| Compound | System | Functional | Remark | Result |
|---|---|---|---|---|
| first transition state in the aqueous oxidation of the Si-Si bond of SiH2-SiH2 in the ring SiH2(SiH2)4 (a cluster model of amorphous silicon) by H2O2 | 3 further explicit waters, etchant at 1 mol/L, multistep oxidation; at this point: Si-O forms and 2 H transfers | B3LYP-D4/C-PCM | - | length of the Si–Si bond to the leaving group 2.363 Å; absolute value of the imaginary frequency 297 1/cm; r(Si–O, forming) 2.120 Å; angle of the bond being formed to the leaving-group bond 84 degrees |
| intermediate in the aqueous oxidation of the Si-Si bond of SiH-Si at a corner of a ten-atom cage cut from silicon and capped with H, as on a (111) face (a cluster model of silicon) by H2O2 with F⁻ | 3 further explicit waters, etchant at 1 mol/L, its parts already together, multistep oxidation; at this point: with the bond whole | B3LYP-D4/C-PCM | - | length of the Si–Si bond to the leaving group 2.370 Å |
| third transition state in the aqueous cleavage of the Si-Si bond of Si(SiH3)(OH)2-SiH3 (a cluster model of silicon) by water | 6 further explicit waters, in pure water, associative path; at this point: H transfer | B3LYP-D4/C-PCM | - | length of the Si–Si bond to the leaving group 4.115 Å; absolute value of the imaginary frequency 580 1/cm |
| second intermediate in the aqueous cleavage of the Si-Si bond of SiH(SiH3)(OH)-SiH3 (a cluster model of silicon) by F⁻ with NH4⁺ | 3 further explicit waters, etchant at 1 mol/L, its parts already together, associative path; at this point: with the bond broken and a new group on the center | B3LYP-D4/C-PCM | - | length of the Si–Si bond to the leaving group 4.105 Å; d(Si–F) of the new bond 1.643 Å; ∠(new ligand–central atom–leaving group) 100 degrees |
| second transition state in the aqueous oxidation of the Si-Si bond of Si(OH)3-SiH2SiH3 (a cluster model of silicon) by peracetic acid | 3 further explicit waters, etchant at 1 mol/L, multistep oxidation; at this point: Si-O forms, Si-Si breaks and O-O breaks | B3LYP-D4/C-PCM | - | length of the Si–Si bond to the leaving group 2.419 Å; absolute value of the imaginary frequency 392 1/cm |
| second transition state in the aqueous oxidation of the Si-Si bond of Si(OH)3-Si(SiH3)2GeH3 (a cluster model of SiGe) by H2O2 | 3 further explicit waters, etchant at 1 mol/L, multistep oxidation; at this point: Si-O forms, Si-Si breaks, O-O breaks and H transfer | B3LYP-D4/C-PCM | - | length of the Si–Si bond to the leaving group 2.479 Å; absolute value of the imaginary frequency 467 1/cm |
| the first intermediate in the aqueous cleavage of the Si-Si bond of Si(OH)3-SiH(SiH3)2 (a cluster model of silicon) by HF | 3 further explicit waters, etchant at 1 mol/L, associative path; at this point: adduct | B3LYP-D4/C-PCM | - | length of the Si–Si bond to the leaving group 2.353 Å; d(Si–F) of the new bond 1.761 Å; ∠(new ligand–central atom–leaving group) 88 degrees |
| first transition state in the aqueous oxidation of the Si-Si bond of SiH2-SiH2 in the ring SiH2(SiH2)4 (a cluster model of amorphous silicon) by peracetic acid | 3 further explicit waters, etchant at 1 mol/L, multistep oxidation; at this point: Si-O forms and 3 H transfers | B3LYP-D4/C-PCM | - | length of the Si–Si bond to the leaving group 2.366 Å; absolute value of the imaginary frequency 223 1/cm; r(Si–O, forming) 2.017 Å; angle of the bond being formed to the leaving-group bond 85 degrees |
| first transition state in the aqueous oxidation of the Si-Si bond of SiH2-Si on an edge of a ten-atom cage cut from silicon and capped with H, as on a (100) face (a cluster model of silicon) by ClO⁻ | 3 further explicit waters, etchant at 1 mol/L, multistep oxidation; at this point: Si-O forms | B3LYP-D4/C-PCM | - | length of the Si–Si bond to the leaving group 2.417 Å; absolute value of the imaginary frequency 88 1/cm; r(Si–O, forming) 2.256 Å; angle of the bond being formed to the leaving-group bond 176 degrees |
| second transition state in the aqueous cleavage of the Si-Si bond of Si(OH)F-Si on an edge of a ten-atom cage cut from silicon and capped with H, as on a (100) face (a cluster model of silicon) by HF2⁻ with NH4⁺ | 3 further explicit waters, etchant at 1 mol/L, its parts already together, associative path; at this point: Si-Si breaks | B3LYP-D4/C-PCM | - | length of the Si–Si bond to the leaving group 3.419 Å; absolute value of the imaginary frequency 51 1/cm |
| third transition state in the aqueous cleavage of the Si-Si bond of Si(OH)3-Si(GeH3)3 (a cluster model of SiGe) by HF2⁻ | 3 further explicit waters, etchant at 1 mol/L, associative path; at this point: 2 H transfers | B3LYP-D4/C-PCM | - | length of the Si–Si bond to the leaving group 4.871 Å; absolute value of the imaginary frequency 950 1/cm |
| the second intermediate in the aqueous cleavage of the Si-Si bond of SiH(NH2)2-SiH3 (a cluster model of silicon-rich nitride) by HF | 3 further explicit waters, etchant at 1 mol/L, associative path; at this point: adduct | B3LYP-D4/C-PCM | - | length of the Si–Si bond to the leaving group 2.353 Å; d(Si–F) of the new bond 1.729 Å; ∠(new ligand–central atom–leaving group) 90 degrees |
| bimolecular oxidative-addition reaction between MoI4(g) and Si2H6(g) producing Mo(SiH3)2I4(g) | - | ωB97X-D3(BJ) | a species has a lower, rearranged form | product-state d_Si–Si of the scissile bond after cleavage 2.92 Å; Mayer bond order of the broken Si–Si bond in the product 0.10; length of the newly formed Mo–Si bond in the product 2.56 Å; Mayer bond index for the Mo-Si bond formed in the product 0.80; Hirshfeld charge of the molybdenum atom in the product 0.32 e |
| intermediate in the aqueous oxidation of the Si-Si bond of SiF2-Si on an edge of a ten-atom cage cut from silicon and capped with H, as on a (100) face (a cluster model of silicon) by peracetic acid with HF | 3 further explicit waters, etchant at 1 mol/L, its parts already together, multistep oxidation; at this point: adduct | B3LYP-D4/C-PCM | - | length of the Si–Si bond to the leaving group 2.370 Å; d(Si–O) of the new bond 1.804 Å; ∠(new ligand–central atom–leaving group) 83 degrees |
| the intermediate in the aqueous oxidation of the Si-Si bond of SiF2-Si on an edge of a ten-atom cage cut from silicon and capped with H, as on a (100) face (a cluster model of silicon) by H2SO5 | 3 further explicit waters, etchant at 1 mol/L, its parts already together, multistep oxidation; at this point: adduct | B3LYP-D4/C-PCM | - | length of the Si–Si bond to the leaving group 2.375 Å; d(Si–O) of the new bond 1.809 Å; ∠(new ligand–central atom–leaving group) 83 degrees |
| second transition state in the aqueous cleavage of the Si-Si bond of SiHF-Si on an edge of a ten-atom cage cut from silicon and capped with H, as on a (100) face (a cluster model of silicon) by HF with H3O⁺ | 3 further explicit waters, etchant at 1 mol/L, its parts already together, associative path; at this point: Si-Si breaks and 2 H transfers | B3LYP-D4/C-PCM | - | length of the Si–Si bond to the leaving group 3.467 Å; absolute value of the imaginary frequency 351 1/cm |
| second transition state in the aqueous cleavage of the Si-Si bond of SiH3-SiH3 (a cluster model of silicon) by water | 4 further explicit waters, in pure water, associative path; at this point: Si-Si breaks | B3LYP-D4/C-PCM | - | length of the Si–Si bond to the leaving group 2.868 Å; absolute value of the imaginary frequency 52 1/cm |
| fourth intermediate in the aqueous cleavage of the Si-Si bond of SiF3-Si(OH)3 (a cluster model of silicon) by F⁻ | 3 further explicit waters, etchant at 1 mol/L, associative path; at this point: with the bond broken and a new group on the center | B3LYP-D4/C-PCM | - | length of the Si–Si bond to the leaving group 4.780 Å |
| first transition state in the aqueous cleavage of the Si-Si bond of Si(OH)3-SiH2BH3⁻ (a cluster model of boron-doped silicon) by HF2⁻ | 3 further explicit waters, etchant at 1 mol/L, associative path; at this point: Si-F forms | B3LYP-D4/C-PCM | continuum solvation is poor at so high a charge | length of the Si–Si bond to the leaving group 2.342 Å; absolute value of the imaginary frequency 127 1/cm; r(Si–F, forming) 2.254 Å; angle of the bond being formed to the leaving-group bond 85 degrees |
| second transition state in the aqueous cleavage of the Si-Si bond of Si(OH)3-SiH2CH3 (a cluster model of carbon-doped silicon) by HF2⁻ | 3 further explicit waters, etchant at 1 mol/L, associative path; at this point: Si-Si breaks and H transfer | B3LYP-D4/C-PCM | - | length of the Si–Si bond to the leaving group 3.367 Å; absolute value of the imaginary frequency 108 1/cm |
| the second transition state in the aqueous oxidation of the Si-Si bond of Si(SiH3)(OH)2-SiH3 (a cluster model of silicon) by H2O2 | 4 further explicit waters, etchant at 1 mol/L, multistep oxidation; at this point: Si-O forms, Si-Si breaks, O-O breaks and H transfer | B3LYP-D4/C-PCM | - | length of the Si–Si bond to the leaving group 2.450 Å; absolute value of the imaginary frequency 396 1/cm |
| second TS in the oxidation of the Si-Si linkage of the SiH2(SiH3)-SiH3 Si cluster by H2O2 in aqueous solution | 1 further explicit water, etchant at 1 mol/L, multistep oxidation; at this point: Si-O forms, Si-Si breaks and O-O breaks | B3LYP-D4/C-PCM | - | length of the Si–Si bond to the leaving group 2.391 Å; absolute value of the imaginary frequency 148 1/cm; r(Si–O, forming) 2.686 Å; angle of the bond being formed to the leaving-group bond 45 degrees |
| earliest first-order saddle point in the aqueous HF2⁻ cleavage of the Si-Si linkage of Si(OH)3-Si(SiH3)3, a cluster representing silicon | 3 further explicit waters, etchant at 1 mol/L, associative path; at this point: Si-F forms | B3LYP-D4/C-PCM | - | length of the Si–Si bond to the leaving group 2.337 Å; absolute value of the imaginary frequency 128 1/cm; r(Si–F, forming) 2.209 Å; angle of the bond being formed to the leaving-group bond 78 degrees |
| second transition state in the aqueous oxidation of the Si-Si bond of SiH3-SiH3 (a cluster model of silicon) by H2O2 | 6 further explicit waters, etchant at 1 mol/L, multistep oxidation; at this point: Si-O forms, Si-Si breaks, O-O breaks and 2 H transfers | B3LYP-D4/C-PCM | - | length of the Si–Si bond to the leaving group 2.467 Å; absolute value of the imaginary frequency 564 1/cm |
| second transition state of HF-induced Si-Si bond cleavage in the Si cluster model Si(SiH3)(OH)2-SiH3 in aqueous solution | 1 further explicit water, etchant at 1 mol/L, associative path; at this point: Si-Si breaks and H transfer | B3LYP-D4/C-PCM | - | length of the Si–Si bond to the leaving group 3.396 Å; absolute value of the imaginary frequency 71 1/cm |
| third intermediate in the aqueous oxidation of the Si-Si bond of SiF3-SiH2SiH3 (a cluster model of silicon) by HO2⁻ | 3 further explicit waters, etchant at 1 mol/L, multistep oxidation; at this point: adduct | B3LYP-D4/C-PCM | - | length of the Si–Si bond to the leaving group 2.361 Å; d(Si–O) of the new bond 1.770 Å; ∠(new ligand–central atom–leaving group) 86 degrees |
| the second transition state in the aqueous oxidation of the Si-Si bond of Si(SiH3)F2-SiH3 (a cluster model of silicon) by HO2⁻ | 4 further explicit waters, etchant at 1 mol/L, multistep oxidation; at this point: Si-O forms, Si-Si breaks, O-O breaks and H transfer | B3LYP-D4/C-PCM | - | length of the Si–Si bond to the leaving group 2.483 Å; absolute value of the imaginary frequency 414 1/cm |